First-principles data

According to HSE06 hybrid DFT, a chromium-for-silicon substitution (CrSi) in zinc-blende GeSi has a r_min(Cr–Ge), charge state q = 0 of 2.46 Å, an off-center displacement of Cr (charge state 0) of 0.14 Å, a r_min(Cr–Ge), charge state q = -1 of 2.43 Å and an off-center displacement of Cr (charge state -1) of 0.05 Å.
According to HSE06 hybrid DFT, an interstitial chromium atom (Cr_{i}) in Ge (remark: this charge state isn't settled) has a r_min(Cr–Ge), charge state q = +1 of 2.55 Å.